Calculated properties

With DFT-r2SCAN, we obtain for the (20-1) surface of NiV2S4 [C2/m] (ending in S over VS) a magnetic moment within the atomic spheres of the uppermost V atoms of 1.40 μ_B and a magnetic moment within the atomic spheres of the uppermost Ni atoms of 1.25 μ_B. With r2SCAN+rVV10, we obtain for the (312̄) surface plane of monoclinic Bi₂MnSe₄ (manganese bismuth selenide) [No. 12] (Se-terminated, with Bi beneath) a magnetic moment within the atomic spheres of the uppermost Mn atoms of 4.30 μ_B. Calculations on the (100) surface of BaCuO2(O2) [P-1] (ending in O over O and O) with DFT-r2SCAN yield a magnetic moment within the atomic spheres of the uppermost O atoms of 0.32 μ_B. Calculations on the (130) surface plane of orthorhombic Cr₃GeC [No. 63] (Ge-terminated, with 3 Cr beneath) with DFT-r2SCAN yield a magnetic moment within the atomic spheres of the uppermost Cr atoms of 2.48 μ_B. With DFT-r2SCAN, we obtain for the (110) surface plane of cubic tetranickel nitride (terminated by half a plane of Ni, with Ni₂N beneath) a magnetic moment within the atomic spheres of the uppermost Ni atoms of 0.55 μ_B. With DFT-r2SCAN, we obtain for the (100) surface plane of tetragonal FeCo₃ [No. 123] (terminated by half a plane of Co, with FeCo beneath) a magnetic moment within the atomic spheres of the uppermost Co atoms of 2.00 μ_B and a magnetic moment within the atomic spheres of the uppermost Fe atoms of 3.02 μ_B. With DFT-r2SCAN, we obtain for the (10-1) surface of CuTi(PO4)2 [P21/m] (ending in 2 O over O) a magnetic moment within the atomic spheres of the uppermost Cu atoms of 0.69 μ_B. With DFT-r2SCAN, we obtain for the (111) surface plane of cubic Ba₂InIrO₆ [No. 225] (terminated by half a plane of In, with BaO₃ beneath) a magnetic moment within the atomic spheres of the uppermost Ir atoms of 1.01 μ_B. With r2SCAN+U, we obtain for the (110) surface plane of monoclinic Mn₂Sn₃O₈ [No. 12] (O-terminated, with O and Mn beneath) a magnetic moment within the atomic spheres of the uppermost Mn atoms of 3.97 μ_B. With DFT-r2SCAN, we obtain for the (010) surface plane of orthorhombic NpPt [No. 63] (Np-terminated, with Pt beneath) a magnetic moment within the atomic spheres of the uppermost Np atoms of 3.77 μ_B. With r2SCAN+rVV10, we obtain for the (10-1) surface of V2P4S13 [P-1] (ending in 7 S over 2 S) a magnetic moment within the atomic spheres of the uppermost V atoms of 1.71 μ_B. With DFT-r2SCAN, we obtain for the (100) surface plane of orthorhombic TbCo₂In [No. 51] (terminated by half a plane of Co, with TbCoIn beneath) (remark: 4f moments left out) a magnetic moment within the atomic spheres of the uppermost Co atoms of 2.03 μ_B. Calculations on the (101) surface plane of tetragonal Ba₃Gd₂O₇ [No. 139] (terminated by half a plane of Ba, with O beneath) with DFT-r2SCAN yield a magnetic moment within the atomic spheres of the uppermost Gd atoms of 6.67 μ_B and a magnetic moment within the atomic spheres of the uppermost O atoms of 0.65 μ_B. Calculations on the (112̄0) surface plane of rhombohedral Ca₄IrO₆ [No. 167] (Ca₂O₂-terminated, with Ca beneath) with DFT-r2SCAN yield a magnetic moment within the atomic spheres of the uppermost Ir atoms of 0.46 μ_B. With DFT-r2SCAN, we obtain for the (110) surface plane of C15 ScCo₂ (terminated by half a plane of Co, with ScCo beneath) a magnetic moment within the atomic spheres of the uppermost Co atoms of 1.93 μ_B and a magnetic moment within the atomic spheres of the uppermost Sc atoms of 0.39 μ_B. Calculations on the (101) surface plane of tetragonal EuSi₂ (europium disilicide) [No. 141] (Eu-terminated, with Si beneath) with DFT-r2SCAN yield a magnetic moment within the atomic spheres of the uppermost Eu atoms of 6.81 μ_B.